Crystal & Space group & Case & Theory & Remark & Defect formation energy [eV] \\
\hline
monoclinic SnGe$_{2}$Te$_{3}$ & Cm & neutral vacant Te site (VTe) (site 4 of 6), 36-atom supercell, elemental reference states & MACE-MPA-0 (machine-learned potential) & - & 2.15 \\
orthorhombic niobium molybdenum silicide (NbMoSi) & Pnma & neutral vacant Nb site (VNb), 24-atom supercell, elemental reference states & HSE & doubtful: it includes the strain energy of another functional's geometry & 3.14 \\